DFT results

r2SCAN predicts that Ni on Rh's site at the top of the slip by 1/6[11-2] on (111) in Rh (space group Fm-3m) has a magnetic moment of the nickel atom on the lattice site closest to the fault of 0.74 μ_B and a μ(Ni) far from the fault of 0.85 μ_B.